CH3CCHCC(ads) on Mo(321) was studied in rev-vdW-DF2, where its minimum adsorbate–surface C–Mo distance equals 2.07 angstrom, its maximum C-C bond length within the adsorbate equals 1.51 angstrom and its C-H bond length of the adsorbed species equals 1.10 angstrom. Within PBEsol + dilute-defect thermodynamics, Cu2Al3 (P-3m1) (0.2 at.% excess Cu) (remark: the same calculation in r2SCAN missed its lab check on diffusion in compounds; a lower path may exist) is found to have an in-plane (⟂ c) effective diffusion activation energy at 300 °C, Cu vacancy mechanism, including formation and migration terms of 1.80 eV, a Q_eff ⊥ c (300 °C, Al antisite-vacancy pair, formation + migration) of 2.32 eV, a Q_eff ⊥ c (300 °C, Cu antisite-vacancy pair, formation + migration) of 1.43 eV and an effective activation energy for divacancy-mediated diffusion in the basal plane at 300 °C (formation + migration) of 1.25 eV. The mean line of the regular Ga atoms inside the Al0.25Ga0.75N in a stack of Al2O3/Al0.25Ga0.75N(0001) stack was studied in r2SCAN ΔSCF on HSE06 geometries (remark: one small model of the interface; the glass has partly ordered), where its Ga 2p binding energy measured from the Al0.25Ga0.75N valence-band maximum minus that of gaseous GaCl3 measured from the vacuum level equals -10.66 eV. Within r2SCAN+rVV10, an anatase TiO2 supercell of 16 formula units with 1 Ti replaced by Sc and 1 H added interstitially (most stable configuration found, fully relaxed, Pm symmetry, ideal anatase axes, a ≤ b) (remark: not checked against measurements) is found to have a length of lattice vector a of 3.785 angstrom, a b-axis lattice constant of 3.794 angstrom, a c of 9.590 angstrom, a volume per f.u. of 34.43 Å³ and a max. cell-angle deviation from 90° of 0.2 degrees. B(i) in c-silicon (charge 0, spin 1/2, about Cs symmetry, nucleus: Si with 4 Si at 2.32 to 2.38 Å, 4.58 Å from the atom with the most spin) was studied in DFT-HSE06 (remark: this charge is never the stable one; rough, as it's sensitive to the k-mesh; the isotropic part lacks core polarization), where its smallest-magnitude principal value of the ²⁹Si hyperfine tensor equals -0.12 MHz, its intermediate-magnitude principal value of the ²⁹Si hyperfine tensor equals -1.09 MHz and its largest-magnitude principal component of A(²⁹Si) equals -9.09 MHz. an adlayer of SiH3 on the Si-terminated (111) surface of NiSi2 (in-plane cell area 1.15 nm²) was studied in r2SCAN+rVV10//rev-vdW-DF2 (remark: not checked against measurements), where its adsorbate formation energy averaged over the layer, 0.9 nm⁻², with chemical potentials set by SiH4(g) and H2(g) equals -0.75 eV, its adsorbate formation energy averaged over the layer, 2.6 nm⁻², with chemical potentials set by SiH4(g) and H2(g) equals -0.70 eV, its adsorbate formation energy averaged over the layer, 4.3 nm⁻², with chemical potentials set by SiH4(g) and H2(g) equals -0.66 eV, its adsorbate formation energy averaged over the layer, 5.2 nm⁻², with chemical potentials set by SiH4(g) and H2(g) equals -0.60 eV, its adsorbate formation energy averaged over the layer, 6.1 nm⁻², with chemical potentials set by SiH4(g) and H2(g) equals -0.56 eV and its adsorbate formation energy averaged over the layer, 6.9 nm⁻², with chemical potentials set by SiH4(g) and H2(g) equals -0.48 eV. An added Al atom (bonded to 5 O at 1.85 to 1.95 Å; 2.3 Å into the amorphous HfO2 from the electrode's outer plane) at Al on N's site (2.3 Å into the amorphous HfO2 from the electrode's outer plane) in a stack of amorphous HfO2 and amorphous SiO2 between TiN(001) electrodes with 1.7 more O per nm² was studied in PBEsol ΔSCF on r2SCAN geometries (remark: atoms' shifts narrowly missed their lab check; one small model of the interface; includes a wider rearrangement of the stack; atoms move off their sites; the oxide's binding energies are probably too high), where its binding energy of the aluminum 2p core level from the Fermi energy, calibrated using one experimental line equals 75.39 eV. An O atom (bonded to 3 In and 1 Ga; 2.63 Å from the defect) at an O vacancy holding one H (charge -1; as H on metal; the missing O was bonded to 1 In, 1 Ga and 1 Zn; nearest metals In at 1.8 Å, Zn at 1.9 Å, Ga at 2.1 Å, In at 2.7 Å and In at 3.5 Å) in a-InGaZnO4 was studied in LAK on r2SCAN geometries (remark: such values missed their lab check; a learned potential made the glass; it may ionize in a larger cell; metals trap two of the electrons, and in HSE06 such forms are almost never as stable as charge +1), where its oxygen-17 quadrupolar coupling C_Q equals 2.90 MHz. the reaction star-C4* → CCC* + C* on Al/Rh-terminated RhAl(110) (star-C4: three bare carbon atoms around a fourth) was studied in RPBE//rev-vdW-DF2 (remark: not checked against measurements), where its reaction energy relative to isolated adsorbed species, without coadsorbate interactions equals -0.33 eV. the surface reaction CH2CHCHCH2O_ads → CH2CHCHCHO_ads + H_ads on single-crystal Ru(0001) was studied in optB88-vdW//rev-vdW-DF2 (remark: the same calculation in rev-vdW-DF2 missed its lab check), where its activation energy (Ea) relative to the adsorbed reactant state equals 0.54 eV. Within r2SCAN+rVV10, the etch reaction CuCl2(s) + N2H4(g) → CuCl2(N2H4)(g) of bulk CuCl2 crystal (C2/m) is found to have an overall reaction energy, normalized per atom removed of 0.48 eV. Within LDA on r2SCAN+rVV10 geometries, the (10-10) 180° domain wall in wurtzite Al0.574Sc0.213Y0.213N (IDB* boundary (zigzag), random-alloy model with 216 sites, one configuration only) (remark: not checked against measurements) is found to have a domain wall formation energy per unit area of 173 mJ/m² and a mean energy barrier for one-step propagation of a planar domain wall of 222 mJ/m². Within transition-state theory on HSE06-D3(BJ)//r2SCAN+rVV10, the reaction N-H* + Ru(EtCp)2 → N-Ru(EtCp)* + EtCpH (Ru(EtCp)2 = bis(ethylcyclopentadienyl)ruthenium) at a full inhibitor layer of benzotriazole (bound by benzotriazole + NH2* → C6H4N3* + NH3; 3.4 per nm²) on a-Si3N4 surface bearing 4.3 NH2 groups and 4.3 NH groups per nm² (in-plane cell area 1.16 nm², pressure of the gas 10 Pa) (remark: not checked against measurements; a structure isn't fully relaxed; from a constrained structure, not a true saddle; its edge-sharing tetrahedra may be unusually reactive; one patch of a glass that a learned potential made; the slab has a lower form; with estimated vibrations) is found to have an Arrhenius parameter Ea for the rate constant from the adsorbed state at 250 °C of 6.67 eV, a log10 of the forward rate constant from the adsorbed state (s⁻¹) at 250 °C of -51.3 and a log10 γ (γ = reaction probability per collision) at 250 °C of -63.5. cubic AuBiCa (r2SCAN-optimized geometry) was studied in r2SCAN + spin-orbit coupling (remark: without dispersion, so weakly bound layers or chains may lie too far apart), where its product of bulk resistivity and electron mean free path, ρ₀λ, for constant mean free path equals 88.8 ×10⁻¹⁶ Ω m². The etch step (*O)3Si(NH2) + H2O(g) → (*O)2Si(NH2)(OH) + *OH (H2O breaking the Si-O back bond) on α-cristobalite SiO2 cut along the (101) plane and hydroxylated to 4.9 Q³ Si–OH groups per nm² (simulation cell of 1.63 nm²) was studied in r2SCAN+rVV10 (remark: charges from the smooth valence density), where its net atomic charge of the reacting Si in the TS from Bader analysis equals 3.20 e and its net atomic charge of the reacting H in the TS from Bader analysis equals 0.70 e. Within r2SCAN on HSE06 geometries, Al on Ti's site in rutile TiO2 (P42/mnm) (charge 0, spin 1/2, about C1 symmetry, nucleus: Al with 6 O at 1.87 to 1.95 Å, part of the defect, 1.95 Å from the atom with the most spin) is found to have a quadrupole coupling constant CQ(²⁷Al) of -2.58 MHz and a Voronoi spin population of the atom of -0.007 electrons. F(C)–O(i) in 4H-silicon carbide (4H polytype, charge 0, spin 1/2, on the quasi-cubic site of C, about Cs symmetry, nucleus: Si with 4 C at 1.89 to 1.91 Å, 3.15 Å from the atom with the most spin) was studied in PBEsol on HSE06 geometries (remark: probably depends on the cell's size; the isotropic part lacks core polarization), where its isotropic ²⁹Si hyperfine parameter A_iso equals -99.7 MHz and its ²⁹Si dipolar hyperfine coupling T (A∥ = a_iso + 2T) equals -0.64 MHz. the gas-phase dissociation Ta(NMe2)4⁺ → Ta(NMe2)3 + NMe2⁺ was studied in ωB97M-V//ωB97X-D3(BJ) (remark: not checked against measurements; a ground state's spin is unsure; the ion is taken intact, though it has a lower isomer), where its dissociation energy at 0 K equals 8.02 eV. Within transition-state theory on r2SCAN+rVV10, a single Au adatom at a B step (with a triangular microfacet) of Au(111) (remark: this method missed its lab check on barriers) is found to have a hopping rate per path for step descent at 25 °C of 8.4e+06 s⁻¹, a hopping rate per path for step descent at 100 °C of 9.5e+07 s⁻¹, a hopping rate per path for step descent at 250 °C of 1.5e+09 s⁻¹ and a hopping rate per path for step descent at 400 °C of 7e+09 s⁻¹. Within r2SCAN+rVV10, polar o-ZrO2 co-doped with cation-site Ga (12.5%) and anion-site F (6.25%) (fully relaxed, one Zr28Ga4O60F4 special quasirandom structure (SQS), single-domain, x_1 along the long axis and x_3 along P, with P referenced to fluorite) (remark: not checked against measurements) is found to have an elastic stiffness constant C44 of 75 GPa, an elastic stiffness constant C55 of 47 GPa and an elastic stiffness constant C66 of 87 GPa. An O atom (bonded to 2 In and 1 Ga; 3.04 Å from the defect) at interstitial H (charge -1; as H on metal; nearest metals In at 1.9 Å, In at 2.1 Å, In at 3.0 Å, Zn at 3.3 Å and Ga at 3.6 Å) in amorphous In-Ga-Zn-O (In:Ga:Zn = 4:2:3) was studied in LAK on r2SCAN geometries (remark: such values missed their lab check; a learned potential made the glass; usually not the lowest form at this charge; the sign means little, as η is near 1), where its oxygen-17 quadrupolar coupling C_Q equals 5.09 MHz. Within DFT-PBEsol, CoSi2 (cobalt disilicide) (Fm-3m) (fluorite structure, equibiaxial tensile strain in the (100) plane, relaxed along the plane normal) (remark: past the first instability in r2SCAN) is found to have an average in-plane true stress at 14% biaxial strain of 27.1 GPa, an average in-plane true stress at 16% biaxial strain of 29.1 GPa, an average in-plane true stress at 18% biaxial strain of 30.6 GPa, an average in-plane true stress at 20% biaxial strain of 31.7 GPa, an average in-plane true stress at 22% biaxial strain of 32.4 GPa and an average in-plane true stress at 24% biaxial strain of 32.7 GPa. adsorbed CH3CH2CH3 on Al-terminated θ-CuAl2(001) was studied in optB88-vdW//rev-vdW-DF2 (remark: the same calculation in rev-vdW-DF2 missed its lab check), where its adsorbate binding energy (negative = attractive) equals -0.35 eV and its ΔE_form (ref. CH4(g) and H2(g)) equals 0.99 eV. Within rev-vdW-DF2//r2SCAN+rVV10, the reaction BuSH → SBu* + H* (by S-H scission; BuSH = butanethiol) on bare TiSi2 (C54) (001) (A = 1.57 nm² per cell) (remark: r2SCAN+rVV10 missed its lab check on barriers; the slab has a lower form) is found to have an ETS − EIS, with the adsorbed state as initial state (IS) of 0.29 eV and a TS energy relative to separated reactants of -1.09 eV. Within r2SCAN+rVV10, MgCp2 adsorbed on fluorinated monoclinic ZrO2(-111), with 18.0 F per nm² (molecularly adsorbed at 0.75 per nm²) (remark: partly dissociated, with a bond stretched by over 18%; the surface is metastable, as it has a lower form; a bond of the surface opens) is found to have an energy cost of deforming the surface to its adsorbed geometry of 2.47 eV, an adsorbate distortion energy of 2.33 eV, an interaction energy of the deformed adsorbate and surface of -5.77 eV and a non-local van der Waals contribution to the adsorption energy of -0.67 eV. The reaction Mo(C6H6)2 → C12H11Mo* + H* (by C-H scission) at a full inhibitor layer of aniline (bound by aniline → C6H6N* + ½ H2; 2.0 per nm²) on clean tungsten (110) surface (A = 1.48 nm² per cell) was studied in rev-vdW-DF2//r2SCAN+rVV10 (remark: not checked against measurements; a spectator ligand has slipped on or left its metal; a structure isn't fully relaxed; other bonds change too), where its energy change of reaction from isolated reactants to adsorbed products equals 0.29 eV. Within ωB97M-V/SMD//B3LYP-D4, the aqueous Si(OSiH3)3-OH + H3PO4 + H3O⁺ reaction (Si–O cleavage, SiO2 cluster model) (3 more waters included explicitly, 1 mol dm⁻³ etchant with its components already associated, proceeds associatively) (remark: this method missed its lab check) is found to have an activation free energy at 25 °C (largest rise from the reactants or any earlier minimum) of 59.4 kJ mol⁻¹ and a log10 of the Eyring rate constant per bond (s⁻¹) at 25 °C and 1 M preassociated etchant of 2.4. Within r2SCAN+rVV10, OH-terminated a-Al2O3 (rearranged) after substitution of F for 1.8 OH per nm² (surface area of 1.11 nm² per cell) (remark: one patch of a glass that a learned potential made) is found to have a HOMO level of the slab's upper half relative to vacuum of -6.40 eV and a conduction band edge of the slab's upper half on the absolute (vacuum) scale of -2.15 eV. Be(Ga)–C(O) in beta-gallium(III) oxide (C2/m) (charge +3, at a 6-fold site of Ga and a 4-fold site of O, C1 but nearly Cs symmetry, local vibrational mode: the 2nd highest of 3) was studied in PBEsol at r2SCAN's lattice (remark: its lab check passed, but had no case like this), where its mode frequency (harmonic) equals 1244 1/cm. Within r2SCAN+rVV10//rev-vdW-DF2, the surface reaction SiF2CH3(a) → CH3(a) + SiF2(a) on Si-terminated MnP-structured RhSi(011) (axes b < a < c) (remark: the same calculation in rev-vdW-DF2 missed its lab check) is found to have an activation energy (Ea) relative to the adsorbed reactant state of 0.56 eV. polar orthorhombic (Pca21) Hf0.5Zr0.5O2 with Al on 6.25% of the cation sites and compensating vacancies on 1.56% of the O sites ((111) film at -1% biaxial strain, one quasi-random Hf15Zr15Al2O63 cell, single domain, axis 1 the long one and 3 along the polarization as counted from fluorite) was studied in r2SCAN+rVV10 (remark: not checked against measurements), where its elastic stiffness constant C11 equals 356 GPa, its elastic stiffness constant C22 equals 403 GPa, its elastic stiffness constant C33 equals 401 GPa, its elastic stiffness constant C23 equals 134 GPa, its elastic stiffness constant C13 equals 110 GPa and its elastic stiffness constant C12 equals 140 GPa. MoOCl adsorbed on Si-terminated tetragonal MoSi2(112) was studied in r2SCAN+rVV10//rev-vdW-DF2 (remark: the same calculation in rev-vdW-DF2 missed its lab check), where its adsorbate binding energy (negative = attractive) equals -5.76 eV and its formation energy ΔEf with respect to solid molybdenum and gaseous HCl, H2O and H2 equals -2.49 eV.